monoclinic CuGaW2O8 (space group P2), +0.5% biaxial strain in the (010) plane | GGA-PBE | m_e* 1.56 m₀
monoclinic As4P3Cl3 (space group Pc), +0.75% biaxial strain in the (001) plane | PBE+D3 | m_e* 0.51 m₀